Calculated properties

B1 CeN was studied in r²SCAN, where its lightness (L*) equals 62, its redness (a*) equals -11, its colour coordinate b* equals -9 and its C*$_{ab}$ equals 14.
In$_3$Se$_4$ [R$\bar{3}$m] was studied in r2SCAN+rVV10, where its average volume per atom equals 25 Å³/atom.
RhBiO$_3$ [R3c] was studied in r2SCAN with spin–orbit coupling, where its hole-band spin splitting equals 100 meV, its SOC-induced conduction-band spin splitting equals 0.00 meV and its spin-splitting strength α in the conduction band equals 0.12 eV Å.
Within HSE, KNa2NiO2 [I4/mmm] is found to have a size of the largest magnetic moment inside any nickel atomic sphere of 0.89 Bohr magnetons.
OsScB$_2$ [Pnma] was studied in r²SCAN, where its occupation n_3d per Sc atom equals 1.9, its barycentre of the filled part of the Sc 3d band referenced to the Fermi energy equals -2.73 eV, its occupation n_5d per Os atom equals 6.8, its barycentre of the filled part of the Os 5d band referenced to the Fermi energy equals -3.59 eV, its occupation n_2p per B atom equals 2.6 and its barycentre of the filled part of the B 2p band referenced to the Fermi energy equals -4.76 eV.
PaSr$_2$LiS$_5$ [Cmc2$_1$] was studied in r2SCAN+rVV10, where its density of states effective mass for electrons equals 15 m_e, its conduction band effective density of states N$_c$ at 300 K equals 1.5e+21 cm^-3, its energy difference between the first and second conduction bands equals 0.00 eV, its hole effective mass m$_h$* equals 3.9 m_e, its m$_h$* (DOS) equals 6.1 m_e and its VB effective density of states at 300 K equals 3.8e+20 cm^-3.
Ga$_2$CaSe$_4$ [I422] was studied in r2SCAN+rVV10, where its E(VB) − E(VB−1) equals 0.07 eV.
PtNiCo$_4$ [Pmmm] was studied in r²SCAN, where its ⟨q$_{Bader}$⟩(Co) equals 0.21 e, its ⟨q$_{Bader}$⟩(Ni) equals -0.13 e and its ⟨q$_{Bader}$⟩(Pt) equals -0.69 e.
In$_3$La$_{12}$Ca [P4/mmm] was studied in r²SCAN, where its ρλ along the worst axis equals 35.5 ×10⁻¹⁶ Ω m² and its spin polarisation of the current equals -5 %.
Within r²SCAN, CsMgF3 [Pm-3m] is found to have an average volume per atom of 15 Å³/atom.
LiCaMnF6 [C2/c] was studied in r2SCAN+U, where its depth of the other spin channel's band edge below the valence band maximum equals 2.43 eV and its energy separation between the spin-up and spin-down conduction band minima equals 2.17 eV.
Within r²SCAN, the 119Sn Mössbauer spectrum of SnGaHf [Cmcm] is found to have a Sn Mössbauer shift δ (w.r.t. CaSnO$_3$ or SnO$_2$) of 1.89 mm/s, a Sn quadrupole splitting of 1.00 mm/s, an EFG V$_{zz}$ (Sn) of -11.9 ×10²¹ V/m² and a Sn-site field-gradient asymmetry parameter of 0.28.